Computed values

At the HSE06 at r2SCAN's lattice level, the Si-vacancy pair (Si_Hf–V_Hf) in tetragonal hafnium silicate [I4_1/amd, no. 141] (defect charge -4, C2 point symmetry) shows an average Si–O bond length over 2 bonds to the defect Si of 1.593 Å.
According to PBEsol at r2SCAN's lattice, the F-Si pair (F_O–Si_Y) in cubic yttrium oxide (defect charge -1, C1 point symmetry) has an average Si–O bond length over 2 bonds to the defect Si of 1.728 Å and an average F–Y bond length over 2 bonds to the defect F of 2.206 Å.